Simulation summary

Compound	Space group	Method	Result
Hg2SnF8	C2/m	r2SCAN+SOC	valence-band spin splitting 0.00 meV; valence-band spin-splitting strength α$_v$ 0.00 eV Å; SOC-induced conduction-band spin splitting 0.00 meV; conduction-band spin-splitting constant α 0.00 eV Å
CrB$_2$O$_6$	No. 72	r2SCAN+SOC	valence-band spin splitting 0.00 meV; valence-band spin-splitting strength α$_v$ 0.00 eV Å; SOC-induced conduction-band spin splitting 0.00 meV; conduction-band spin-splitting constant α 0.00 eV Å
LiCl·2H2O	P21/c	r2SCAN+SOC	valence-band spin splitting 0.00 meV; valence-band spin-splitting strength α$_v$ 0.00 eV Å; SOC-induced conduction-band spin splitting 0.00 meV; conduction-band spin-splitting constant α 0.00 eV Å
MgNb2O6	Pbcn	r2SCAN+SOC	valence-band spin splitting 0.00 meV; valence-band spin-splitting strength α$_v$ 0.00 eV Å; SOC-induced conduction-band spin splitting 0.00 meV; conduction-band spin-splitting constant α 0.00 eV Å
AgSnSbSe$_3$	No. 11	r2SCAN+SOC	valence-band spin splitting 0.00 meV; valence-band spin-splitting strength α$_v$ 0.00 eV Å; SOC-induced conduction-band spin splitting 0.00 meV; conduction-band spin-splitting constant α 0.00 eV Å
Ba$_5$Bi$_2$OSe	No. 123	r2SCAN+SOC	valence-band spin splitting 0.00 meV; valence-band spin-splitting strength α$_v$ 0.00 eV Å; SOC-induced conduction-band spin splitting 0.00 meV; conduction-band spin-splitting constant α 0.00 eV Å
SiH$_2$Br$_6$	No. 15	r2SCAN+SOC	valence-band spin splitting 0.00 meV; valence-band spin-splitting strength α$_v$ 0.00 eV Å; SOC-induced conduction-band spin splitting 0.00 meV; conduction-band spin-splitting constant α 0.00 eV Å
BaGeTeO6	P-31c	r2SCAN+SOC	valence-band spin splitting 0.00 meV; valence-band spin-splitting strength α$_v$ 0.00 eV Å; SOC-induced conduction-band spin splitting 0.00 meV; conduction-band spin-splitting constant α 0.00 eV Å
RbNaReH9	Pnma	r2SCAN+SOC	valence-band spin splitting 0.00 meV; valence-band spin-splitting strength α$_v$ 0.00 eV Å; SOC-induced conduction-band spin splitting 0.00 meV; conduction-band spin-splitting constant α 0.00 eV Å
CsK$_2$InCl$_6$	No. 146	r2SCAN+SOC	valence-band spin splitting 7 meV; valence-band spin-splitting strength α$_v$ 0.09 eV Å; SOC-induced conduction-band spin splitting 0.00 meV
BeAlH$_5$	No. 15	r2SCAN+SOC	valence-band spin splitting 0.00 meV; valence-band spin-splitting strength α$_v$ 0.00 eV Å; SOC-induced conduction-band spin splitting 0.00 meV; conduction-band spin-splitting constant α 0.00 eV Å
Fr2SiP2	Ibam	r2SCAN+SOC	valence-band spin splitting 0.00 meV; valence-band spin-splitting strength α$_v$ 0.00 eV Å; SOC-induced conduction-band spin splitting 0.00 meV; conduction-band spin-splitting constant α 0.00 eV Å